Simulation summary

We ran LDA + Kubo-Greenwood on PBEsol geometries on randomly placed Al vacancies in Ni3Al (Pm-3m) (5.8 per 100 lattice sites, or 23% of the Al sites, begun with parallel moments, atoms at rest, averaged over directions) (remark: spin-orbit coupling, which is left out, would probably raise it; any ferromagnetism of this host is weak, and may not be real) and found that its residual resistivity of one spin channel alone (spin parallel to the starting moments) is 55 μΩ cm and its residual resistivity of one spin channel alone (spin antiparallel to the starting moments) is 56 μΩ cm.

When random vacancies on the Cr sublattice of trichromium silicide (Pm3̄n, no. 223) (6.2 per 100 lattice sites, or 8% of the Cr sites, begun with parallel moments, atoms at rest, averaged over directions) is calculated with LDA + Kubo-Greenwood on PBEsol geometries (remark: from only one cell), the residual resistivity of one spin channel alone (spin parallel to the starting moments) is 210 μΩ cm and the residual resistivity of one spin channel alone (spin antiparallel to the starting moments) is 210 μΩ cm.

When random vacancies on the Si sublattice of dicobalt silicide (Pnma, no. 62) (3.1 per 100 lattice sites, or 9% of the Si sites, begun with parallel moments, atoms at rest, averaged over directions) is calculated with LDA + Kubo-Greenwood on PBEsol geometries (remark: may be somewhat high, as the method gives the perfect crystal a resistivity too; unreliable and perhaps mostly an artifact, as the method gives even the perfect crystal a sizable resistivity; the host has few or slow carriers, so it may be off severalfold; any ferromagnetism of this host is weak, and may not be real), the residual resistivity of one spin channel alone (spin parallel to the starting moments) is 160 μΩ cm and the residual resistivity of one spin channel alone (spin antiparallel to the starting moments) is 260 μΩ cm.

We ran LDA + Kubo-Greenwood on PBEsol geometries on a random distribution of Mn on the Ru sublattice of ruthenium (P6₃/mmc, no. 194) (3.1 per 100 lattice sites, begun with parallel moments, atoms at rest, averaged over directions) (remark: the extrapolation to zero broadening is over 20% unsure; may be somewhat high, as the method gives the perfect crystal a resistivity too; functionals differ widely on it) and found that its residual resistivity of one spin channel alone (spin parallel to the starting moments) is 1.6 μΩ cm and its residual resistivity of one spin channel alone (spin antiparallel to the starting moments) is 1.8 μΩ cm.

We ran r²SCAN + Kubo-Greenwood on PBEsol geometries on random vacancies on the Si sublattice of vanadium disilicide (P6₂22, no. 180) (12.2 per 100 lattice sites, or 18% of the Si sites, begun with parallel moments, atoms at rest, averaged over directions) (remark: the host has few or slow carriers, so it may be off severalfold; some moments ended antiparallel, which may not be the lowest order; the lattice partly rebuilt itself on relaxing; a cell changed shape, which a film might not allow; this functional tends to overestimate metals' moments) and found that its residual resistivity of one spin channel alone (spin parallel to the starting moments) is 450 μΩ cm and its residual resistivity of one spin channel alone (spin antiparallel to the starting moments) is 450 μΩ cm.

We ran r²SCAN + Kubo-Greenwood on PBEsol geometries on Ni₇₂Al₁₈C₁₀ (amorphous) (melt-quenched, begun with parallel moments, atoms at rest) (remark: the same calculation in PBEsol missed its lab check on glasses; some light atoms bonded to each other; this functional tends to overestimate metals' moments; a learned potential made the glass) and found that its residual resistivity of one spin channel alone (spin parallel to the starting moments) is 180 μΩ cm and its residual resistivity of one spin channel alone (spin antiparallel to the starting moments) is 210 μΩ cm.